We ran DFT-PBEsol on a neutral Ni vacancy in Sc3Pd2Ni [P4/mmm] (24-atom cell, from the pure elements) and found that its formation energy is 1.50 eV.
We ran PET-OMat-S+D3(BJ) (machine-learned potential) on a neutral Cd monovacancy (V_{Cd}) in tetragonal ordered Cd0.25Zn0.75Te [#115] (relative to the pure elements, supercell of 32 atoms) and found that its formation energy is 1.91 eV.
We ran vdW-DF-cx on a neutral K monovacancy (V_{K}) in rhombohedral Na2KAsI6 [#146] (relative to the pure elements, supercell of 40 atoms) (remark: doubtful: it includes the strain energy of another functional's geometry) and found that its formation energy is 3.96 eV.
We ran MS0 on a neutral Y interstitial in BaYB12 [Fm-3m] (56-atom cell, from the pure elements) (remark: doubtful: it includes the strain energy of another functional's geometry) and found that its formation energy is 4.84 eV.
When a neutral O vacancy (site 4 of 4) in Cs2V5O13 [I4mm] (40-atom cell, from the pure elements) is calculated with DFT-PBEsol, the formation energy is 5.29 eV.
We ran DFT-PBEsol on a neutral Co monovacancy (V_{Co}) (site 3 of 13) in monoclinic PdCo13 [#8] (Pd-rich limit, 42-atom supercell) and found that its formation energy is 2.22 eV.
We ran MS1 on neutral antisite W on the Ta sublattice (W_{Ta}) in rhombohedral WNb2TaC3 [#160] (relative to the pure elements, supercell of 28 atoms) (remark: doubtful: it includes the strain energy of another functional's geometry) and found that its formation energy is 0.82 eV.
We ran hybrid DFT (HSE06) on a neutral Mo monovacancy (V_{Mo}) (next to 8 W) in tetragonal Mo5W2 [#139] (Mo-rich limit, 35-atom supercell) (remark: doubtful: it includes the strain energy of another functional's geometry) and found that its formation energy is 4.19 eV.
When a neutral native N interstitial (N_{i}) in monoclinic AlGa6N7 [#8] (relative to the pure elements, supercell of 28 atoms) is calculated with hybrid DFT (HSE06) (remark: doubtful: it includes the strain energy of another functional's geometry), the formation energy is 4.74 eV.
When neutral antisite Te on the Se sublattice (Te_{Se}) in tetragonal ordered PbSe0.5Te0.5 [#129] (relative to the pure elements, supercell of 32 atoms) is calculated with DFT (LDA), the formation energy is 0.25 eV.
When a neutral Ca-on-As antisite in CaYNi2As2 [P63/mmc] (36-atom cell, from the pure elements) is calculated with r²SCAN+rVV10, the formation energy is 4.82 eV.
When a neutral Ga monovacancy (V_{Ga}) (4-fold site) in tetragonal Ga3ZnAg4La2 [#115] (relative to the pure elements, supercell of 30 atoms) is calculated with hybrid DFT (HSE06) (remark: doubtful: it includes the strain energy of another functional's geometry), the formation energy is 1.28 eV.
When a neutral O monovacancy (V_{O}) (next to 1 Sb and 2 Y) in orthorhombic BiY2SbO8 [#65] (relative to the pure elements, supercell of 24 atoms) is calculated with DFT (r2SCAN), the formation energy is 2.93 eV.
When a neutral Hf monovacancy (V_{Hf}) in hexagonal ordered Hf0.5Zr0.5 [#187] (36-atom supercell at +3% equibiaxial strain parallel to (0001), Hf-rich growth conditions) is calculated with DFT-PBEsol, the formation energy is 2.36 eV.
When neutral interstitial B (B_{i}) in orthorhombic NiYGe [#62] (relative to the pure elements, supercell of 24 atoms) is calculated with hybrid DFT (HSE06) (remark: doubtful: it includes the strain energy of another functional's geometry), the formation energy is 1.09 eV.
We ran DFT-PBEsol on a neutral N vacancy in Hf2CN [R3m] (28-atom cell, from the pure elements) and found that its formation energy is 4.28 eV.